Simulation summary

With r²SCAN, we obtain for CuNiSe2 (space group P3m1, No. 156) ((0001) in-plane biaxial strain of +2%) a length of lattice vector a of 3.883 Å, a c of 17.31 Å, a ρ of 6.178 g/cm³, a mean nearest-neighbor separation of 2.346 Å, a smallest first-neighbour distance of nickel of 2.308 Å and a longest Ni–neighbour distance in the first coordination sphere of 2.666 Å. With LDA, we obtain for Mn4Ni3Pd (space group Im-3m, No. 229) (at a pressure of 8 GPa) a length of lattice vector a of 5.641 Å, a ρ of 9.292 g/cm³, a mean nearest-neighbor separation of 2.443 Å, a smallest first-neighbour distance of manganese of 2.443 Å, a longest Mn–neighbour distance in the first coordination sphere of 2.443 Å and a ΔV/V of -3.902 %. Calculations on Ga2NP (space group Cm) with GGA-PBEsol yield a length of lattice vector a of 12.91 Å, a b-axis length of 3.518 Å, a c of 6.080 Å, a ρ of 4.982 g/cm³, a mean nearest-neighbor separation of 2.071 Å and a conventional unit-cell parameter β of 117.0 deg. Calculations on CoNiAs2 (space group P-3m1, No. 164) (uniaxial [11-20] strain of -1.6%) with GGA-PBE yield a length of lattice vector a of 3.615 Å, a c of 5.033 Å, a ρ of 7.893 g/cm³, a mean nearest-neighbor separation of 2.412 Å, a smallest first-neighbour distance of nickel of 2.450 Å and a longest Ni–neighbour distance in the first coordination sphere of 2.517 Å. Calculations on ZrPt3Si3Ge (space group Pm) (+2% biaxial strain in the (001) plane) with GGA-PBEsol yield a length of lattice vector a of 5.770 Å, a b-axis length of 3.903 Å, a c of 5.790 Å, a ρ of 10.82 g/cm³, a mean nearest-neighbor separation of 2.500 Å and a smallest first-neighbour distance of zirconium of 2.669 Å. Calculations on Na2Sb2TeSe3 (space group Pm, No. 6) ((001) in-plane biaxial strain of -3%) with GGA-PBEsol yield a length of lattice vector a of 6.978 Å, a b-axis length of 4.035 Å, a c of 7.699 Å, a ρ of 5.257 g/cm³, a mean nearest-neighbor separation of 2.880 Å and a smallest first-neighbour distance of sodium of 2.905 Å. With GGA-PBEsol, we obtain for 24R-silicon carbide ((0001) in-plane biaxial strain of +2%) a length of lattice vector a of 3.143 Å, a c of 60.20 Å, a ρ of 3.103 g/cm³, a mean nearest-neighbor separation of 1.894 Å, a smallest first-neighbour distance of silicon of 1.892 Å and a longest Si–neighbour distance in the first coordination sphere of 1.917 Å. In experiments on unstrained SiC (27R, R3m), a = 3.079, c = 67.996 Å (hexagonal axes). In experiments on unstrained SiC (4H, P63mc), the density is 3.16 g/cm³. With rev-vdW-DF2, we obtain for Mo4S5SeTe2 (space group Cm, No. 8) a length of lattice vector a of 26.75 Å, a b-axis length of 3.278 Å, a c of 5.644 Å, a ρ of 6.009 g/cm³, a mean nearest-neighbor separation of 2.473 Å and a conventional unit-cell parameter β of 101.3 deg. With GGA-PBE, we obtain for cadmium germanium arsenide (space group Amm2, No. 38) ((001) in-plane biaxial strain of +2%) a length of lattice vector a of 8.652 Å, a b-axis length of 8.554 Å, a c of 11.78 Å, a ρ of 5.102 g/cm³, a mean nearest-neighbor separation of 2.528 Å and a smallest first-neighbour distance of germanium of 2.472 Å. Experiment gives unstrained CdGeAs2 (chalcopyrite, I-42d) a density of 5.6 g/cm³ (298 K, crystalline). With GGA-PBEsol, we obtain for LiHfZr2 (space group Pmm2, No. 25) (at a pressure of 3 GPa) a length of lattice vector a of 2.991 Å, a b-axis length of 4.970 Å, a c of 5.404 Å, a ρ of 7.605 g/cm³, a mean nearest-neighbor separation of 2.991 Å and a smallest first-neighbour distance of hafnium of 2.991 Å. Calculations on HfWTi2Si4 (space group Pm, No. 6) (uniaxial [010] strain of +2%) with GGA-PBEsol yield a length of lattice vector a of 4.973 Å, a b-axis length of 3.777 Å, a c of 6.373 Å, a ρ of 7.914 g/cm³, a mean nearest-neighbor separation of 2.497 Å and a smallest first-neighbour distance of silicon of 2.416 Å. With PBE+U, we obtain for Cu2V4O11 (space group C2/m) a length of lattice vector a of 14.89 Å, a b-axis length of 3.537 Å, a c of 8.939 Å and a conventional unit-cell parameter β of 123.5 deg. With r²SCAN, we obtain for VTaGe4 (space group Pmc2_1, No. 26) (uniaxial [001] strain of -1%) a length of lattice vector a of 3.466 Å, a b-axis length of 8.744 Å, a c of 6.318 Å, a ρ of 9.061 g/cm³, a mean nearest-neighbor separation of 2.587 Å and a smallest first-neighbour distance of tantalum of 2.678 Å. With GGA-PBEsol, we obtain for LaNi2Zn (space group P6_3/mmc, No. 194) ((0001) in-plane biaxial strain of -1.2%) a length of lattice vector a of 5.132 Å, a c of 16.36 Å, a ρ of 8.593 g/cm³, a mean nearest-neighbor separation of 2.599 Å, a smallest first-neighbour distance of lanthanum of 2.878 Å and a longest La–neighbour distance in the first coordination sphere of 3.352 Å. Calculations on PbZnTe2 (space group I4/mcm, No. 140) with GGA-PBEsol yield a length of lattice vector a of 7.865 Å, a c of 6.993 Å, a ρ of 8.103 g/cm³, a mean nearest-neighbor separation of 2.850 Å, a smallest first-neighbour distance of zinc of 2.676 Å and a longest Zn–neighbour distance in the first coordination sphere of 2.676 Å. With rev-vdW-DF2, we obtain for lead selenide (space group Cmcm, No. 63) (uniaxial [100] strain of -1.2%) a length of lattice vector a of 4.230 Å, a b-axis length of 11.97 Å, a c of 4.507 Å, a ρ of 8.324 g/cm³, a mean nearest-neighbor separation of 2.851 Å and a smallest first-neighbour distance of lead of 2.851 Å. Experimentally, unstrained PbSe (NaCl type, Fm-3m) has a density of 8.274 g/cm³ (300 K). With PBE+D3(BJ), we obtain for TiMoS4 (space group P2/m, No. 10) ((001) in-plane biaxial strain of +2%) a length of lattice vector a of 5.715 Å, a b-axis length of 3.306 Å, a c of 6.137 Å, a ρ of 4.101 g/cm³, a mean nearest-neighbor separation of 2.417 Å and a smallest first-neighbour distance of titanium of 2.413 Å. Calculations on Pd2MnO4 (space group I4_1/amd, No. 141) with PBE+U yield a length of lattice vector a of 6.394 Å and a c of 8.546 Å. With GGA-PBE, we obtain for cubic cesium lead chloride (space group Pm-3m, No. 221) a length of lattice vector a of 5.729 Å, a ρ of 3.943 g/cm³, a mean nearest-neighbor separation of 3.102 Å and a shortest interatomic distance involving Pb of 2.864 Å. In the lab, it shows a = 5.605 Å (perovskite, high-temperature form, above 47 C) and a density of 4.168 g/cm³ (cubic perovskite, 323 K, X-ray). With r²SCAN, we obtain for WO3 (space group P-421m) a length of lattice vector a of 7.594 Å, a c of 3.890 Å, a ρ of 6.864 g/cm³ and a mean nearest-neighbor separation of 1.798 Å. In the lab, WO3 (P21/c) shows a density of 7.16 g/cm³ (crystalline, approximate). With GGA-PBE, we obtain for Mn3CoSi4 (space group R3) a length of lattice vector a of 6.361 Å, a c of 7.753 Å, a ρ of 6.163 g/cm³, a mean nearest-neighbor separation of 2.282 Å, a smallest first-neighbour distance of cobalt of 2.266 Å and a longest Co–neighbour distance in the first coordination sphere of 2.770 Å. With GGA-PBEsol, we obtain for LaYCuS4 (space group I4mm, No. 107) (at a pressure of 20 GPa) a length of lattice vector a of 3.972 Å, a c of 14.88 Å, a ρ of 5.939 g/cm³, a mean nearest-neighbor separation of 2.386 Å, a smallest first-neighbour distance of copper of 2.156 Å and a longest Cu–neighbour distance in the first coordination sphere of 2.169 Å. With GGA-PBEsol, we obtain for Zr4Ge3Sn (space group P3m1) a length of lattice vector a of 3.569 Å, a c of 15.47 Å, a ρ of 6.827 g/cm³, a mean nearest-neighbor separation of 2.692 Å, a smallest first-neighbour distance of zirconium of 2.717 Å and a longest Zr–neighbour distance in the first coordination sphere of 3.569 Å. With GGA-PBEsol, we obtain for In2Ga (space group Fmmm, No. 69) (Fmmm ordering) a length of lattice vector a of 4.669 Å, a b-axis length of 4.685 Å, a c of 12.59 Å, a ρ of 7.220 g/cm³ and a mean nearest-neighbor separation of 3.061 Å.